1. gas-phase reaction HfCl3 → HfCl2 + Cl: optB88-vdW//PBE0-D3(BJ) (remark: not checked against measurements) reaction enthalpy at 298 K 499.8 kJ/mol
2. gas-phase reaction Mo(O)HF2 → MoOF + HF: ωB97M-V//PBE0-D3(BJ) (remark: not checked against measurements) reaction enthalpy at 298 K 231.5 kJ/mol, Gibbs energy of reaction at 298 K and 1 bar 189 kJ/mol, Gibbs energy of reaction at 500 K and 1 bar 161 kJ/mol, Gibbs energy of reaction at 700 K and 1 bar 133 kJ/mol